Simulation summary

With PET-OMAD-S (machine-learned potential), we obtain for Cu6GaSn [Pmm2] (-0.8% biaxial strain in the (001) plane) an energy relative to the unstrained cell of 0.793 meV/atom and a mean in-plane stress, positive in tension of -1.258 GPa.

With SevenNet-0 (machine-learned potential), we obtain for ordered Ba0.5Sr0.5F2 [No. 129] (-0.5% biaxial strain in the (001) plane) an energy relative to the unstrained cell of 0.336 meV/atom and a mean in-plane stress, positive in tension of -0.561 GPa.

Calculations on a 2D sheet of GeBiSbTe4 (-1.5% uniaxial strain along a shortest lattice vector) with SevenNet-l3i5 (machine-learned potential) yield an energy relative to the unstrained cell of 0.855 meV/atom and a uniaxial stress, positive in tension of -0.799 N/m.

Calculations on ordered Si0.5Ge2.5N4 [No. 6] (-0.75% uniaxial strain along [001]) with r2SCAN+D3(BJ)-ATM yield an energy relative to the unstrained cell of 0.501 meV/atom and a uniaxial stress, positive in tension of -1.792 GPa.

With LDA, we obtain for a sheet of HfZrSe4 (+3% uniaxial strain along a shortest lattice vector) an energy relative to the unstrained cell of 7.183 meV/atom and a uniaxial stress, positive in tension of 1.982 N/m.

Calculations on Ga5AlN6 [No. 156] (-1.5% biaxial strain in the (0001) plane) with PET-OMat-S+D3(BJ) (machine-learned potential) yield an energy relative to the unstrained cell of 6.953 meV/atom and a mean in-plane stress, positive in tension of -6.782 GPa.

With non-SCC DFTB (tight binding), we obtain for SiO2 [P6222] (+1% biaxial strain in the (0001) plane) an energy relative to the unstrained cell of 1.122 meV/atom and a mean in-plane stress, positive in tension of 1.382 GPa.

With MACE-MPA-0 (machine-learned potential), we obtain for a 2D sheet of FeBi2Se4 (+3% biaxial strain in its plane) an energy relative to the unstrained cell of 11.35 meV/atom and a mean in-plane stress, positive in tension of 2.920 N/m.

Calculations on TaIrTe4 [No. 31] (+1% biaxial strain in the (001) plane) with PBE+D3(BJ) yield an energy relative to the unstrained cell of 1.595 meV/atom and a mean in-plane stress, positive in tension of 1.034 GPa.

With PET-OMat-S (machine-learned potential), we obtain for a 2D sheet of SnSe (-0.75% biaxial strain in its plane) an energy relative to the unstrained cell of 1.281 meV/atom and a mean in-plane stress, positive in tension of -0.599 N/m.

With LDA, we obtain for ZrNbN2 [No. 141] (+1% biaxial strain in the (001) plane) (remark: doubtful) an energy relative to the unstrained cell of 4.852 meV/atom.

Calculations on Mn5Fe5B4Si2 [Cm] (-1% biaxial strain in the (001) plane) with PET-OMat-S (machine-learned potential) yield an energy relative to the unstrained cell of 2.391 meV/atom and a mean in-plane stress, positive in tension of -3.872 GPa.

With PET-MAD-S 1.6 (machine-learned potential), we obtain for IrPtSi2 [No. 11] (+1.5% biaxial strain in the (100) plane) an energy relative to the unstrained cell of 6.820 meV/atom and a mean in-plane stress, positive in tension of 4.847 GPa.

Calculations on Pb2SnTiO6 [Pmm2] (+6.75% shear strain between [100] and [010]) with PET-OMat-S (machine-learned potential) yield an energy relative to the unstrained cell of 16.30 meV/atom and a shear stress of 5.218 GPa.

Calculations on Ti5C2N3 [No. 166] (+2% biaxial strain in the (0001) plane) with MACE-MPA-0 (machine-learned potential) yield an energy relative to the unstrained cell of 12.64 meV/atom and a mean in-plane stress, positive in tension of 10.05 GPa.

With CHGNet 0.3.0 (machine-learned potential), we obtain for a sheet of WTe2 (+1.6% uniaxial strain in its plane, at right angles to a shortest lattice vector) an energy relative to the unstrained cell of 0.931 meV/atom and a uniaxial stress, positive in tension of 0.520 N/m.

With PBE, we obtain for a sheet of V2O5 (+1.2% uniaxial strain along a shortest lattice vector) an energy relative to the unstrained cell of 0.741 meV/atom and a uniaxial stress, positive in tension of 0.717 N/m.

With PET-OMat-S (machine-learned potential), we obtain for Be5Pd [No. 216] (+0.5% biaxial strain in the (110) plane) an energy relative to the unstrained cell of 0.477 meV/atom and a mean in-plane stress, positive in tension of 1.705 GPa.

With Tersoff (force field), we obtain for GeSi9 [R3m] (+1.6% uniaxial strain along [0001], other dimensions held) an energy relative to the unstrained cell of 3.007 meV/atom and a uniaxial stress, positive in tension of 2.927 GPa.

Calculations on InGaN2 [P3m1] (-2.4% uniaxial strain along [1-100]) with PBE yield an energy relative to the unstrained cell of 4.767 meV/atom and a uniaxial stress, positive in tension of -4.442 GPa.

With rev-vdW-DF2, we obtain for CdPSe3 [No. 148] (+1% biaxial strain in the (0001) plane) an energy relative to the unstrained cell of 1.471 meV/atom and a mean in-plane stress, positive in tension of 0.955 GPa.

With PBEsol, we obtain for MgCd2Zn3O6 [Cm] (+3.6% biaxial strain in the (100) plane, other dimensions held) (remark: doubtful: two programs disagree under PBEsol) an energy relative to the unstrained cell of 25.48 meV/atom.

Calculations on MnGa2Se4 [I-42m] (-2.4% biaxial strain in the (001) plane) with SevenNet-0 (machine-learned potential) yield an energy relative to the unstrained cell of 5.579 meV/atom and a mean in-plane stress, positive in tension of -1.496 GPa.

With LAK, we obtain for Pt3In2 [No. 194] (-1.5% uniaxial strain along [0001]) an energy relative to the unstrained cell of 1.689 meV/atom and a uniaxial stress, positive in tension of -1.874 GPa.

With rev-vdW-DF2, we obtain for ordered W0.5Mo0.5Te2 [No. 187] (-3% biaxial strain in the (0001) plane) an energy relative to the unstrained cell of 23.71 meV/atom and a mean in-plane stress, positive in tension of -5.056 GPa.

With PET-MAD-S 1.6 (machine-learned potential), we obtain for InGaO3 [No. 148] (+1.2% biaxial strain in the (0001) plane) an energy relative to the unstrained cell of 3.906 meV/atom and a mean in-plane stress, positive in tension of 4.620 GPa.

Calculations on ordered Ge0.25Si0.75O2 [No. 65] (+3% biaxial strain in the (001) plane, other dimensions held) with rigid-ion Morse (force field) yield an energy relative to the unstrained cell of 25.07 meV/atom and a mean in-plane stress, positive in tension of 13.88 GPa.

Calculations on R8 Ge [No. 148] (+2.4% biaxial strain in the (0001) plane) with PBE yield an energy relative to the unstrained cell of 9.323 meV/atom and a mean in-plane stress, positive in tension of 2.783 GPa.

With PBE, we obtain for ordered Sc0.5In0.5N [No. 166] (+1% biaxial strain in the (10-10) plane) an energy relative to the unstrained cell of 2.788 meV/atom and a mean in-plane stress, positive in tension of 3.509 GPa.

With PBEsol, we obtain for antifluorite Na2O (+4.5% shear strain between [001] and [110]) an energy relative to the unstrained cell of 2.294 meV/atom and a shear stress of 1.162 GPa.

Calculations on Ba2ZrSnO6 [No. 123] (-2% uniaxial strain along [110]) with rigid-ion Morse (force field) yield an energy relative to the unstrained cell of 5.219 meV/atom and a uniaxial stress, positive in tension of -5.981 GPa.

With PBEsol, we obtain for 10H-SiC [No. 156] (+2.4% biaxial strain in the (0001) plane) an energy relative to the unstrained cell of 21.01 meV/atom and a mean in-plane stress, positive in tension of 12.96 GPa.